With r2SCAN meta-GGA, we obtain for Cl diffusion along the coincidence interface of Cu(111) with C-terminated 3C-SiC(-1-1-1) (13:9 lattice match, 13.9° rotation, strains of -1.4% and -1.4% in SiC) (remark: this method missed its lab check; an idealized interface) an activation energy for migration of the Cl–vacancy pair on Cu sites along [-101] of 1.75 eV and an activation energy for migration of the Cl–vacancy pair on Cu sites along [1-21] of 1.75 eV.
With r2SCAN+rVV10, we obtain for a wurtzite-phase AlN(0001) layer between two aluminum (111) contacts held at the same potential (8 cation planes thick, fcc Al strained to fit the film, abrupt single-domain model, polarized from bottom to top, with one N vacancy in the layer of cation plane 3 from the bottom, one per 58 Å², neutral cell, planes counted from the interface that the polarization points away from) (remark: not checked against measurements; an electrode reconstructed) an electronic density of states D(EF) in cation layer 7 of 0.0043 per eV per cation and an electronic density of states D(EF) in cation layer 8 of 0.034 per eV per cation.
Calculations on a surface W atom (bonded to 10 W, and to O of the adsorbate; 0.2 Å above the adsorbate-free surface's top heavy atom) beside reacted WOCl4 (split into ClOW (on W) and 3 × Cl (on W)) on clean W(110) (adsorption density 0.88 nm⁻²) with RPBE ΔSCF on r2SCAN+rVV10 geometries (remark: its lab check passed, but had no case like this; other products may be lower) yield a W 4f7/2 binding energy (referenced to the Fermi level, calibrated to one measured line) of 31.69 eV and a W 4f7/2 BE shift from the substrate signal of 0.30 eV.
With r2SCAN+rVV10 on rev-vdW-DF2 geometries, we obtain for an ordered monolayer of the carboxylic acid C7H5F9O2 (R-COOH → RCOO* + ½ H2, R = 1H,1H,2H,2H-perfluorohexyl) on clean Ta(110) (coverage 3.26 molecules nm⁻², 1 per surface cell) (remark: not checked against measurements; a carboxylate has bent over, and binds through its carbon too) an energy of reaction per attached molecule starting from the unfunctionalised substrate and the gas (negative if downhill) of -4.58 eV.
With one-shot HSE06 on r2SCAN+rVV10 orbitals and geometries, we obtain for a free-standing (-111) film of 6 cation layers cut from monoclinic (P21/c) Hf0.5Zr0.5O2 (Hf and Zr in alternate planes, with 2 H2O taken up on each face, doped with 2 Y for Hf and 1 O vacancy per 44 Å² cell, dopants in the second cation layer at the face with the higher vacuum level before doping) (remark: not checked against measurements; sensitive to the arrangement of H; the k-mesh can miss a band edge) an IE on the side of the slab with the higher vacuum level before doping of 7.16 eV, an IP at the lower-vacuum-level face (pre-doping) of 7.26 eV, an electron affinity on the side that had the higher vacuum level in the undoped film of 1.67 eV, an EA, face with the lower undoped vacuum level of 1.77 eV and a calculated Eg (counting any surface states) of 5.49 eV.
Calculations on CH3CH(CH3)OH adsorbed on Ir(111) precovered with 3.1 acac per nm² (1.61 nm² cell, acac: acetylacetonate) with RPBE//rev-vdW-DF2 (remark: the same calculation in rev-vdW-DF2 missed its lab check on clean surfaces; the layer has a lower arrangement that the search missed; the search may have missed a lower arrangement of the layer; the clean surface's cell may differ in width; it binds differently on the clean surface) yield a change in adsorption energy relative to the clean surface (positive = weaker binding) of 1.34 eV.
With DD-RSH-CAM, we obtain for Cr replacing Al (Cr(Al)) in InAl3P4 (space group P-43m) (alloy with ordered site occupancies) (remark: this method missed its lab check) a lowest thermodynamically stable charge state of -1 e.
With PBEsol on HSE06 geometries, we obtain for Sn replacing Si paired with Zr replacing Si (Sn(Si)–Zr(Si)) in low quartz (SiO2) (charge +1, spin 1/2, about C1 symmetry, nucleus: Si with 4 O at 1.60 to 1.61 Å, 3.38 Å from the atom with the most spin) (remark: the isotropic part lacks core polarization) a ²⁹Si a_iso of 2.03 MHz and an anisotropic HF interaction constant b for ²⁹Si (defined by A∥ = a + 2b) of -0.34 MHz.